ωB97X-D3(BJ) gives the gas-phase reaction Sn(N(CH$_{3}$)$_{2}$)4 + BH$_{3}$ → SnH(N(CH$_{3}$)$_{2}$)3 + BH$_{2}$N(CH$_{3}$)$_{2}$ a length of the first reactant's tin–nitrogen bond undergoing reaction of 2.01 Å, a Sn–N Mayer bond order in the first reactant (reacting bond) of 0.87, a Sn Hirshfeld charge (first reactant) of 0.66 e, a separation between the B and H atoms of the second reactant's reacting bond of 1.20 Å, a Mayer bond order of the second reactant's reacting boron–hydrogen bond of 0.98 and a B Hirshfeld charge (reactant 2) of 0.18 e.